According to harmonic transition-state theory on rev-vdW-DF2, the reaction Co(CO)4* → Co(CO)3* + CO* on Al/Co-terminated CoAl(110) precovered with 2.2 CH3CH(CH2)CH3 per nm² (supercell area of 0.91 nm²) (remark: this method missed its lab check on clean surfaces' barriers; it may split as it lands; may be too fast, as any rise to the separated fragments isn't counted) has a log10 of the forward rate constant in s⁻¹ (200 °C) of 12.3, a log10 of the forward rate constant in s⁻¹ (300 °C) of 12.4 and a log10 of the forward rate constant in s⁻¹ (400 °C) of 12.4.

At the r2SCAN level, an O atom (bonded to 2 In and 2 Zn; 2.97 Å from the defect) at an O vacancy holding one H (charge -1; as H on metal; the missing O was bonded to 3 In; nearest metals In at 1.7 Å, In at 2.0 Å, In at 2.3 Å, In at 2.9 Å and Zn at 3.4 Å) in a-InZnO (In:Zn = 5:1) (remark: such values missed their lab check; a learned potential made the glass; the structure isn't a minimum in HSE06; it may ionize in a larger cell; metals trap two of the electrons, and in HSE06 such forms are almost never as stable as charge +1) shows a quadrupole coupling C_Q of ¹⁷O of 2.33 MHz and a field-gradient asymmetry η of 0.67.

At the r²SCAN-D4/SMD//B3LYP-D4 level, the wet-etch step in which aqueous OH⁻ breaks the Ga-Sb bond of the GaSb cluster model GaCl2(H2O)-SbH2 (3 additional explicit water molecules, 1 M etchant, hydrolysis) (remark: this method missed its lab check; the metal has fewer neighbors than in many solids, so may react far more easily than its film; the metal may hold too few waters; ωB97M-V's barriers on metals are below measured ones) shows a Gibbs energy barrier at 25 °C (largest rise from the reactants or any minimum reached first) of 94.2 kJ/mol and a log10 of the Eyring rate per bond in s⁻¹ (25 °C, 1 mol/L of etchant) of -3.7.

At the r²SCAN+rVV10 level, a Si atom (bonded to 3 C and N; Si-C 1.85 to 1.89 Å, Si-N 1.89 Å) of intact adsorbed SiMe3(NHSiMe3) on bare (0001) face of beta-Si3N4 (coverage = 0.67/nm2) (remark: the surface is metastable, as it has a lower form; at best metastable, as a reacted form is lower) shows a height above the adsorbate-free surface's top heavy atom of 2.6 Å.

According to LAK on r²SCAN geometries, an O atom (bonded to 2 In and 1 Ga at 1.92 to 2.17 Å) in amorphous In-Ga oxide (In:Ga = 2:1) (defect-free, quenched sample 7) (remark: such values missed their lab check; a learned potential made the glass) has a quadrupole coupling C_Q of ¹⁷O of 4.09 MHz.

At the HSE06-D3(BJ)//r²SCAN+rVV10 level, the ligand transfer F* + Al(CH3)3 → CH3* + AlF(CH3)2, which hands CH3 to a top Ga atom (originally bonded to 3 F and 2 O) on F-terminated β-Ga2O3(010) (11.6 F/nm²) (1.37 nm² supercell) (remark: not checked against measurements; the surface is metastable, as it has a lower form) shows an energy of the most strongly bound state found (relative to the separated reactants) of -3.55 eV and a reaction energy (from the most strongly bound state found to the separated products) of 2.20 eV.

At the r²SCAN-D4/SMD//B3LYP-D4 level, Si-N bond breaking by acid hydrolysis (H3O⁺ in water, Si3N4 cluster model Si(NHSiH3)2F-NHSiH3) (associative attack at 1 molar etchant, with 3 more water molecules included explicitly) (remark: this method missed its lab check) shows a Gibbs energy of the second intermediate relative to the separated reactants (adduct, 25 °C) of 23.6 kJ/mol, a Gibbs energy of the third intermediate relative to the separated reactants (adduct, 25 °C) of 23.6 kJ/mol and a Gibbs energy of the fourth intermediate relative to the separated reactants (adduct, 25 °C) of 7.8 kJ/mol.

According to r²SCAN on r²SCAN+rVV10 geometries, an Al atom (in C4H10Al; bonded to 2 C, and to 2 O of the surface) of reacted AlEt3 (split into C4H10Al (on O) and C2H5 (on Zn)) on hydroxyl-covered wurtzite-type ZnO(0001) bearing 5.6 bridge-bonded OH groups per square nanometer (coverage = 0.92/nm2) (remark: the slab has an unscreened polarization field; other products may be lower) has a Bader charge of Al (ground state) of 2.38 e, a Bader charge of Al (with the core hole, counting its charge) of 2.58 e and an adsorbate's gain of Bader electrons with the core hole (which overstates the charge transfer) of 0.31.

At the r2SCAN level, a Cu atom occupying a La lattice site (CuLa) in hexagonal La2O3 (charge 0, atom: O with 3 La at 2.27 to 2.33 Å, 2.5 Å from the defect) shows a Bader charge of O (ground state) of -1.33 e and a change in the Bader charge of O (from the perfect crystal) of 0.04 e.

At the harmonic transition-state theory on optB88-vdW//rev-vdW-DF2 level, the reaction Ru(chd)(CO)3* → Ru(chd)(CO)2* + CO* on Al-terminated RuAl(100) precovered with 16.1 H per nm² (1.61 nm² cell, chd: 1,3-cyclohexadiene) (remark: the same calculation in rev-vdW-DF2 missed its lab check on clean surfaces' barriers; the saddle has no imaginary mode on a rigid slab; the saddle is mainly another motion than the bond's breaking; may be too fast, as any rise to the separated fragments isn't counted) shows a log10 of the forward rate constant in s⁻¹ (200 °C) of 6.3, a log10 of the forward rate constant in s⁻¹ (300 °C) of 7.2, a log10 of the forward rate constant in s⁻¹ (400 °C) of 7.8 and a log10 of the reaction probability per collision from the gas (300 °C, if the layer doesn't block it) of 0.0.

According to ωB97X-D3(BJ), the gas-phase ligand exchange Pt(CH3)2(cod) + Al(N(CH3)2)3 → Pt(N(CH3)2)(CH3)(cod) + Al(N(CH3)2)2(CH3) (cod: 1,5-cyclooctadiene) has a Pt-C distance (reacting bond in the first reactant) of 2.06 Å, a Pt-C Mayer bond order (reacting bond in the first reactant) of 0.93, a Hirshfeld charge on the Pt in the first reactant of 0.36 e, a Al-N distance (reacting bond in the second reactant) of 1.78 Å, a Al-N Mayer bond order (reacting bond in the second reactant) of 1.11 and a Hirshfeld charge on the Al in the second reactant of 0.58 e.

According to PBEsol on r²SCAN geometries, a Zr atom occupying a Ni lattice site (ZrNi) in Ni2Al3 (P-3m1) (remark: not checked against measurements) has a solution energy (against bulk Zr and bulk Ni) of 2.67 eV.

According to RPBE on r²SCAN geometries, an Ag atom occupying a Mo lattice site (AgMo) in Mo2C (Pbcn) (remark: not checked against measurements) has a solution energy (against bulk Ag and bulk Mo) of 2.84 eV.

According to LC-ωPBE-D3(BJ)/SMD//B3LYP-D4, Sc–N bond cleavage in ScF2(H2O)-NHSc(OH)2(H2O) (a cluster model of ScN) by HCl in aqueous solution (3 additional explicit water molecules, 1 M preassociated etchant, incoming ligand binds to the metal first) (remark: this method missed its lab check; the change with temperature is unreliable; the metal has fewer neighbors than in many solids, so may react far more easily than its film; the metal may hold too few waters; ωB97M-V's barriers on metals are below measured ones; forms with a further bridge, which can be much lower, were left out) has a log10 of the Eyring rate per bond in s⁻¹ (80 °C, 1 mol/L of preassociated etchant) of 4.4.

According to HSE06, a Si atom occupying a Se lattice site (SiSe) in ordered GeSe0.25S0.75 (P-1) (chemically ordered alloy) (remark: not converged with the cell's size; a charge may not be stable) has an emission width at 300 K (electron capture at charge -1) of 0.29 eV.

At the rev-vdW-DF2//r²SCAN+rVV10 level, the reaction O-H* + ZnEt2 → O-ZnEt* + C2H6 (first ligand exchange) on hydroxylated rutile SnO2(110), with 4.7 terminal OH and 4.7 bridging OH per nm² (1.29 nm² cell) (remark: not checked against measurements; charge probably enters the slab's conduction band, so it's sensitive to the k-mesh and method; sensitive to the slab's thickness; the path was followed in a higher electronic state; the surface has already gained unpaired spins) shows an adsorption energy before reaction (negative if bound) of -1.03 eV.